According to r2SCAN, Ag4In3SbO4S4 in I4mm has a density of 6.784 g/cm³, a mean distance to the nearest neighbour of 2.423 Å, a lattice constant a of 5.414 Å, a lattice constant c of 18.20 Å and a mean distance from the In site to its 4 nearest neighbours of 2.218 Å.
According to r2SCAN, Sr4Ni5Pd3Sn2Ge6 in Fmm2 has a density of 7.165 g/cm³, a mean distance to the nearest neighbour of 2.631 Å, a lattice constant a of 8.646 Å, a lattice constant b of 8.661 Å, a lattice constant c of 20.26 Å and a mean distance from the Ni site to its first shell of neighbours of 2.504 Å.
At the r2SCAN level, Zr5Ni2Ag in P-4m2 shows a density of 7.560 g/cm³, a mean distance to the nearest neighbour of 2.702 Å, a lattice constant a of 5.264 Å, a lattice constant c of 5.402 Å and a mean distance from the Ag site to its 2 nearest neighbours of 2.701 Å.
At the r2SCAN level, TiCo2Al in P4/mmm shows a density of 6.603 g/cm³, a mean distance to the nearest neighbour of 2.505 Å, a lattice constant a of 2.934 Å, a lattice constant c of 5.629 Å and a mean distance from the Co site to its 13 nearest neighbours of 2.653 Å.
According to PBEsol, MnMoP2 in P63/mmc has a density of 6.756 g/cm³, a mean distance to the nearest neighbour of 2.329 Å, a lattice constant a of 3.204 Å, a lattice constant c of 11.77 Å and a mean distance from the Mo site to its 6 nearest neighbours of 2.438 Å.
At the PBEsol level, CuHf in Pm-3m shows a density of 12.26 g/cm³, a mean distance to the nearest neighbour of 2.772 Å, a lattice constant a of 3.200 Å and a mean distance from the Hf site to its 8 nearest neighbours of 2.772 Å.
According to r2SCAN, Sr3CaCd4O8 in Pm has a density of 6.137 g/cm³, a mean distance to the nearest neighbour of 2.314 Å, a lattice constant a of 5.959 Å, a lattice constant b of 3.422 Å, a lattice constant c of 11.68 Å and a β of the conventional cell of 90.28 °.
According to r2SCAN, La3Co2NiSn3 in P-62m has a density of 8.067 g/cm³, a mean distance to the nearest neighbour of 2.864 Å, a lattice constant a of 7.396 Å, a lattice constant c of 4.125 Å and a mean distance from the Co site to its 9 nearest neighbours of 2.967 Å.
At the HSE06+D3 level, C9H11NS3 in P1 shows a density of 1.375 g/cm³, a mean distance to the nearest neighbour of 1.191 Å, a lattice constant a of 5.110 Å, a lattice constant b of 7.036 Å, a lattice constant c of 8.032 Å and a mean distance from the S site to its first shell of neighbours of 1.629 Å.
At the rev-vdW-DF2 level, TiMo3S2Se4Te2 in P3m1 shows a density of 6.407 g/cm³, a mean distance to the nearest neighbour of 2.575 Å, a lattice constant a of 3.302 Å, a lattice constant c of 26.66 Å and a mean distance from the Ti site to its 6 nearest neighbours of 2.782 Å.
According to r2SCAN, Zr6GeBi2 in P-62m (P-62m order with 42% unlike pairs) has a density of 8.384 g/cm³, a mean distance to the nearest neighbour of 2.898 Å, a lattice constant a of 7.671 Å and a lattice constant c of 8.068 Å.
At the HSE06 level, In2AsPS6 in Pmmn shows a density of 3.280 g/cm³, a mean distance to the nearest neighbour of 2.292 Å, a lattice constant a of 7.195 Å, a lattice constant b of 8.124 Å and a lattice constant c of 9.145 Å.
At the r2SCAN level, SnPb3 in Pmmn shows a density of 7.622 g/cm³, a mean distance to the nearest neighbour of 2.932 Å, a lattice constant a of 4.839 Å, a lattice constant b of 9.729 Å, a lattice constant c of 6.851 Å and a mean distance from the Sn site to its 4 nearest neighbours of 2.936 Å.
At the PBEsol level, Ag3VSe4 in Ima2 shows a density of 6.227 g/cm³, a mean distance to the nearest neighbour of 2.446 Å, a lattice constant a of 7.937 Å, a lattice constant b of 8.103 Å and a lattice constant c of 11.45 Å.
According to PBEsol, Zr2SeS in Ama2 has a density of 6.599 g/cm³, a mean distance to the nearest neighbour of 2.628 Å, a lattice constant a of 7.218 Å, a lattice constant b of 7.262 Å and a lattice constant c of 11.27 Å.
At the PBEsol level, NiCdC6N6 in Fm-3m shows a density of 1.796 g/cm³, a mean distance to the nearest neighbour of 1.295 Å, a lattice constant a of 10.66 Å and a mean distance from the Cd site to its 6 nearest neighbours of 2.310 Å.